HSE run on zinc-blende SiC, substitutional Hf on the Si site (HfSi), zero net charge (remark: from a small supercell, whose images affect the defect strongly) finished: separation between the hafnium atom and each of its 4 nearest carbon atoms = 2.08 Å, Hf–C stretching force constant for the 4 nearest C neighbors = 15.9 eV/Å²